At the HSE06 hybrid DFT level, one N atom replacing one O atom in a-InGaZnO4 (mean over 6 sites with 1 In + 1 Ga + 1 Zn around the replaced O) (remark: a learned potential made the glass; not checked against measurements, and a related check on crystals missed; a single hole may be bound too weakly) shows a correlation energy U of 0.01 eV.